Ti2VIr2CoAl2 (space group No. 115), P-4m2 order with 100% unlike pairs; PBEsol+DMFT; largest lasting moment of a d shell in the paramagnet 2.400 μB; largest instantaneous moment of a d shell 2.804 μB
Mn2Rh3Sb (space group P-3m1), +3% biaxial strain in the (0001) plane; PBEsol+DMFT; largest lasting moment of a d shell in the paramagnet 4.014 μB; largest instantaneous moment of a d shell 4.103 μB
Ca3NiMnO6 (space group No. 167); PBEsol+DMFT (remark: not the ground state); largest lasting moment of a d shell in the paramagnet 2.931 μB; largest instantaneous moment of a d shell 3.127 μB
Fe4Ga3Ge (space group No. 146); PBEsol+DMFT; largest lasting moment of a d shell in the paramagnet 0.990 μB; largest instantaneous moment of a d shell 1.954 μB; mass enhancement of the quasiparticles 2.265